DFT results

We ran MACE-MPA-0 (machine-learned potential) on ordered HgSi0.5Ge0.5N2 (space group P3m1, #156) ((1,1) superlattice) and found that its bulk modulus is 136 GPa. When Li2MgGeO4 (space group C2/m, #12) is calculated with SevenNet-0 (machine-learned potential), the volume is 9.1 Å³ per atom. We ran GGA-PBE on SrLaPd4Ge4 (space group Pmmn, #59) ((2,2) superlattice) and found that its volume is 20.1 Å³ per atom. When LiMg (space group P-3m1, #164) ((4,4) superlattice) is calculated with GGA-PBEsol (remark: doubtful), the mean distance to the nearest neighbour is 3.071 Å and the mean distance from Li to its 12 nearest neighbours is 3.101 Å. When ordered RuCoZnSi0.5Ge0.5 (space group P-4m2, #115) ((1,1) superlattice) is calculated with GGA-PBEsol, the theoretical band gap is 0.00 eV. We ran GGA-PBEsol on TaWN (space group P3m1, #156) ((3,3) superlattice) and found that its volume is 12.6 Å³ per atom. When TiMo2RuC2 (space group Imm2, #44) is calculated with GGA-PBEsol, the energy of formation is -0.22 eV per atom. When BaSrTiRuO6 (space group P4mm, #99) ((1,1) superlattice) is calculated with TPSS (remark: doubtful), the density of states within about 0.4 eV of the Fermi level is 0.327 states/eV per atom and the largest spin moment on one atom is 0.574 μB. When TaNbO4F2 (space group Pmma) (2 + 2 superlattice) is calculated with SevenNet-l3i5 (machine-learned potential), the energy of formation is -2.76 eV per atom. When Ga2AlBN2As2 (space group Pc, #7) ((2,2) superlattice) is calculated with SevenNet-l3i5 (machine-learned potential), the volume is 15.0 Å³ per atom. We ran PBE+D3(BJ)+SOC on Ag2Cu4SnAu (space group P3m1, #156) ((1,1) superlattice) and found that its density of states within about 0.4 eV of the Fermi level is 0.317 states/eV per atom. When NaAlS2 (space group P3m1, #156) is calculated with GGA-PBE, the energy of formation is -0.97 eV per atom.